DFT results

r2SCAN+D3(BJ) gives ScLi (space group P4/nmm) (ordered, space group P4/nmm, 50% unlike pairs) an electronic density of states near the Fermi level (within about 0.2 eV) of 1.180 states/eV per atom and a configurational energy relative to the ordered P4/nmm structure containing 17% unlike pairs of 97.25 meV per atom.
DFT-PBEsol predicts that Pd2SnPr2 (space group P4/mbm) (at the lattice parameters of Pr2SnGe2) has an electronic density of states near the Fermi level (within about 0.2 eV) of 3.594 states/eV per atom, a spin polarization near EF of 79.26 % and a largest local magnetic moment (spin contribution) of 2.038 μB.
DFT (LDA) gives ordered Hf0.5Zr0.25Ti0.25N (space group C2/m) ([001], [010] shear strain component = +4.5%) an electronic density of states near the Fermi level (within about 0.2 eV) of 0.359 states/eV per atom.
DFT (r2SCAN) predicts that Ge2Si3C3Sn2 (space group P3m1) has an electronic density of states near the Fermi level (within about 0.2 eV) of 0.140 states/eV per atom.
DFT (r2SCAN) predicts that ZrWS2Te2 (space group P-6m2) (+1.5% (0001) biaxial strain, out-of-plane dimension fixed) has an electronic density of states near the Fermi level (within about 0.2 eV) of 0.469 states/eV per atom.
DFT (r2SCAN) gives Ti3NbSi4 (space group Pmmm) an electronic density of states near the Fermi level (within about 0.2 eV) of 0.543 states/eV per atom.
DFT-PBE predicts that Al3Ru2Ti3 (space group Pmm2) (uniaxial [100] strain of +1.6%, laterally clamped) has an electronic density of states near the Fermi level (within about 0.2 eV) of 0.830 states/eV per atom, a spin polarization near EF of -4.39 %, a largest local magnetic moment (spin contribution) of 0.308 μB, a strain energy per atom of 2.104 meV per atom and a uniaxial stress (tension positive) of 3.023 GPa.
DFT-PBE predicts that CoSi (cobalt monosilicide) (space group Pm-3m) (at the lattice parameters of RuSi) has an electronic density of states near the Fermi level (within about 0.2 eV) of 0.655 states/eV per atom, an average band velocity magnitude at EF of 3.094 10⁵ m/s, a spin polarization near EF of -46.36 %, a largest local magnetic moment (spin contribution) of 0.830 μB, a direction-averaged Drude plasma frequency of 5.275 eV and a product of resistivity and electron mean free path, averaged over directions of 11.92 10⁻¹⁶ Ω m².
DFT-PBE predicts that FeKSSe (space group Cc) ((001) biaxial strain, ε = +3.6%) (remark: not the ground state) has an electronic density of states near the Fermi level (within about 0.2 eV) of 0.531 states/eV per atom, a spin polarization near EF of 51.59 %, a largest local magnetic moment (spin contribution) of 2.225 μB, a strain energy per atom of 5.550 meV per atom and a ⟨σ∥⟩ (tension positive) of 0.884 GPa.
DFT-PBE predicts that a 2D slab of NiSe (nickel(II) selenide) (biaxially strained in plane by +4%) has an electronic density of states near the Fermi level (within about 0.2 eV) of 1.157 states/eV per atom, a strain energy per atom of 12.97 meV per atom and an average in-plane stress (tensile positive) of 1.448 N/m.
LAK gives BiCd2 (space group P6/mmm) (remark: doubtful) an electronic density of states near the Fermi level (within about 0.2 eV) of 0.462 states/eV per atom.
DFT-PBEsol gives Pt2Sr (space group Fd-3m) an electronic density of states near the Fermi level (within about 0.2 eV) of 0.679 states/eV per atom, an isotropic shear modulus μ (Hill approximation) of 59.40 GPa, a Young's modulus (Voigt–Reuss–Hill average) of 155.7 GPa, a stiffness matrix element C11 of 200.1 GPa, a stiffness matrix element C12 of 105.3 GPa and a stiffness matrix element C44 of 69.10 GPa.
DFT-PBEsol gives PdPt3Si4 (space group Pm) an electronic density of states near the Fermi level (within about 0.2 eV) of 0.243 states/eV per atom.
DFT-PBE gives VCrSe2Te2 (space group P-6m2) ((0001) biaxial strain, ε = -3%) an electronic density of states near the Fermi level (within about 0.2 eV) of 0.446 states/eV per atom, a spin polarization near EF of -29.85 % and a largest local magnetic moment (spin contribution) of 0.744 μB.
SCAN predicts that TiHfCSi (space group Pmn2_1) ((001) biaxial strain, ε = -1.2%) has an electronic density of states near the Fermi level (within about 0.2 eV) of 0.385 states/eV per atom, a strain energy per atom of 4.409 meV per atom and a ⟨σ∥⟩ (tension positive) of -4.097 GPa.
r2SCAN+rVV10 gives ordered Sn0.5Ge0.5 (space group Fm-3m) an electronic density of states near the Fermi level (within about 0.2 eV) of 0.511 states/eV per atom.
DFT-PBE predicts that Ag7Nb (space group Im-3m) has an electronic density of states near the Fermi level (within about 0.2 eV) of 1.659 states/eV per atom.
DFT-PBEsol predicts that InZr2Te3 (space group P-3m1) has an electronic density of states near the Fermi level (within about 0.2 eV) of 0.486 states/eV per atom.
LAK gives TlNi2Se2 (space group I4/mmm) an electronic density of states near the Fermi level (within about 0.2 eV) of 0.983 states/eV per atom.
DFT-PBEsol gives L12 Cu3Au (space group Pm-3m) ([110], [001] shear strain component = +2.25%) an electronic density of states near the Fermi level (within about 0.2 eV) of 0.280 states/eV per atom, an average band velocity magnitude at EF of 8.411 10⁵ m/s, a strain energy per atom of 1.518 meV per atom and a shear stress of 1.738 GPa.
DFT-PBE gives RhCo (space group P-6m2) (+2% biaxial strain in the (0001) plane, other dimensions held) an electronic density of states near the Fermi level (within about 0.2 eV) of 1.035 states/eV per atom, an average band velocity magnitude at EF of 3.696 10⁵ m/s, a spin polarization near EF of -34.76 %, a largest local magnetic moment (spin contribution) of 2.067 μB, a strain energy per atom of 14.42 meV per atom and a ⟨σ∥⟩ (tension positive) of 9.313 GPa.
PW91 predicts that Cr7W (space group P2/m) has an electronic density of states near the Fermi level (within about 0.2 eV) of 0.727 states/eV per atom.
DFT-PBE predicts that Ru2Br3I3 (space group Amm2) (+0.8% biaxial strain in the (100) plane) has an electronic density of states near the Fermi level (within about 0.2 eV) of 0.782 states/eV per atom.
DFT-PBEsol gives ordered In0.5Al0.5Bi (space group P3m1) (remark: doubtful) an electronic density of states near the Fermi level (within about 0.2 eV) of 0.039 states/eV per atom.